DFT results

Formula  Symmetry  System  Method  Remark  Result
Ba₆NiAu  P3̄1c, no. 163  -  HSE  -  density of states within about 0.4 eV of the Fermi level 0.762 states/eV per atom
Ba₃As₂Sb  P6̄2m, no. 189  -2.4% (101̄0) biaxial strain  HSE  -  calculated smallest direct gap 1.129 eV; energy relative to the unstrained cell 7.470 meV/atom; mean in-plane stress, positive in tension -1.267 GPa
zinc diphosphide  R3m, no. 160  +0.5% (112̄0) biaxial strain  GGA-PBEsol  -  density of states within about 0.2 eV of the Fermi level 0.310 states/eV per atom; mean Fermi velocity 9.839 10⁵ m/s; energy relative to the unstrained cell 0.306 meV/atom; mean in-plane stress, positive in tension 0.810 GPa
TiZrCN  P4mm, no. 99  -  optB88-vdW  -  formation energy -1.59 eV/atom
RuIrO₄  Pmn2₁, no. 31  -  PBEsol+DMFT  -  largest lasting moment of a d shell in the paramagnet 0.400 μB; largest instantaneous moment of a d shell 1.531 μB; mass enhancement of the quasiparticles 1.234
Pb₄MnSe₂Te₃  I4mm, no. 107  -  r2SCAN+rVV10  not the ground state  calculated band gap 0.59 eV
CrPt₄Ni₃  I4/mmm, no. 139  -  TM  -  net magnetic moment 0.59 μB/atom
Ag₂InSbSe₄  Ama2, no. 40  -  HSE  -  formation energy -0.32 eV/atom
LiAgCrO₄  I4̄, no. 82  uniaxial [001] strain of +3.6%  revTPSS  -  energy relative to the unstrained cell 1.302 meV/atom; uniaxial stress, positive in tension 0.827 GPa
Pd3Zn2In  P4/mmm  -  r²SCAN  -  density of states within about 0.2 eV of the Fermi level 0.361 states/eV per atom
HgCd₄S₃Se₂  Imm2, no. 44  -  GGA-PBEsol  -  formation energy -0.50 eV/atom
NbCo4Ga3  I4/mmm  -  PET-OMat-S (machine-learned potential)  -  shear modulus (Hill average) 72.33 GPa; Young's modulus (Hill average) 189.2 GPa; elastic constant C11 278.7 GPa; elastic constant C12 80.87 GPa; elastic constant C13 134.3 GPa; elastic constant C33 224.2 GPa